reconstructed m-HfO2(001) (initially bare) with 8.5 per nm² of O→2 F substitutions, recoil ejection of HfF from the surface, single-trajectory MD, 6.349 eV recoil of the whole HfF group along the outward surface normal, 1 Hf-O and 5 Hf-F bonds to the surface, Hf 1.57 Å below the highest atom, 1.06 nm² cell, 0 K | r2SCAN molecular dynamics (remark: may be off, as the trajectory didn't conserve energy well) | gain in potential energy (at 310.56 fs): 4.52 eV | gain in potential energy (at 391.56 fs): 4.42 eV